Mn at the coincidence boundary between Mo (110) and TiN (001), most stable interstitial site, one solute atom per 0.84 nm², matched at 12:10 surface cells, rotated by 26.2°, TiN strained by -1.9% and -4.1% by DFT (r2SCAN) (remark: not checked against measurements; an idealized interface, with no sites tried inside the TiN) → energy of the segregated solute minus that of the solute on a substitutional site in bulk Mo -0.36 eV
Ge at the Σ11 (113)[1-10] STGB in bcc Mo, A = 0.99 nm² per solute by DFT (r2SCAN) (remark: this method missed its lab check) → minimum segregation energy over all sites, relative to a substitutional site in bulk Mo (negative if bound) -1.18 eV
interfacial Fe in the Mo(110)/SiO2(0001) coincidence interface (crystalline SiO2, α-quartz structure, O-terminated), substituting on the most compressed Mo site, one solute atom per 1.19 nm², matched at 17:6 surface cells, rotated by 4.7°, SiO2 strained by -0.9% and -4.3% by DFT (r2SCAN) (remark: not checked against measurements; an idealized interface, with no sites tried inside the SiO2; the partner has distorted) → energy of the segregated solute minus that of the solute on a substitutional site in bulk Mo -0.12 eV